Within transition-state theory on optB88-vdW//r2SCAN+rVV10, the reaction C5H7O2* + H2O → Hacac + OH* at a full inhibitor layer of acetylacetone (enol) (bound by Hacac + OH* → C5H7O2* + H2O; 2.8 per nm²) on Cu2O(100) with bridging OH at an areal density of 5.6/nm², standing in for copper's native oxide (lateral cell area 1.43 nm², under 10 Pa of gas) (remark: r2SCAN+rVV10 missed its lab check on layers' densities and losses; a higher saddle may lie on the way; the saddle covers only part of the step; the top comes before the co-reactant splits) is found to have a log10(r_net / s⁻¹) per site at 150 °C, competing reactions neglected of -5.2, a log10(r_net / s⁻¹) per site at 250 °C, competing reactions neglected of -4.1, a log10(r_net / s⁻¹) per site at 350 °C, competing reactions neglected of -3.3 and a log10(r_net / s⁻¹) per site at 450 °C, competing reactions neglected of -2.7.
The reaction [C4H9S]* + HfCl4 → Cl* + [C4H9S]HfCl3 at a full inhibitor layer of butanethiol (bound by BuSH → C4H9S* + H*; 5.1 per nm²), less one molecule per cell, on bare C54-phase TiSi2(001) (lateral cell area 1.57 nm², under 10 Pa of gas) was studied in transition-state theory on optB88-vdW//r2SCAN+rVV10 (remark: not checked against measurements; from a constrained structure, not a true saddle; the products lie above the transition state; the separated products may be too high; the slab has a lower form; the top may be a constrained point on the way into the layer; with estimated vibrations), where its log10(r_net / s⁻¹) per site at 150 °C, competing reactions neglected equals -12.5, its log10(r_net / s⁻¹) per site at 250 °C, competing reactions neglected equals -8.9 and its log10(r_net / s⁻¹) per site at 350 °C, competing reactions neglected equals -6.4.
Within transition-state theory on optB88-vdW//r2SCAN+rVV10, the reaction MoO2Cl2 → MoO2Cl* + Cl* at a full inhibitor layer of bis(dimethylamino)dimethylsilane (bound by SiMe2(NMe2)2 → SiC4H12N* + C2H6N*; 1.3 per nm²), less one molecule per cell, on clean W(110) surface (lateral cell area 1.48 nm², under 10 Pa of gas) (remark: not checked against measurements; an upper limit; with estimated vibrations) is found to have a log10(r_net / s⁻¹) per site at 250 °C, competing reactions neglected of 4.2, a log10(r_net / s⁻¹) per site at 400 °C, competing reactions neglected of 4.2 and a log10(r_net / s⁻¹) per site at 550 °C, competing reactions neglected of 4.1.
The reaction [C2H3O2]* + HfCpCl3 → Cl* + [C2H3O2]Hf(C5H5)Cl2 (HfCpCl3 = trichloro(cyclopentadienyl)hafnium) at a full inhibitor layer of acetic acid (bound by AcOH + NH2* → C2H3O2* + NH3; 4.3 per nm²), less one molecule per cell, on amorphous Si3N4 film surface with NH2 and NH site densities of 4.3 and 4.3 nm⁻², respectively (lateral cell area 1.16 nm², under 10 Pa of gas) was studied in transition-state theory on optB88-vdW//r2SCAN+rVV10 (remark: not checked against measurements; its edge-sharing tetrahedra may be unusually reactive; one patch of a glass that a learned potential made; the slab has a lower form; with estimated vibrations), where its log10(r_net / s⁻¹) per site at 150 °C, competing reactions neglected equals -11.0, its log10(r_net / s⁻¹) per site at 250 °C, competing reactions neglected equals -7.5 and its log10(r_net / s⁻¹) per site at 350 °C, competing reactions neglected equals -6.7.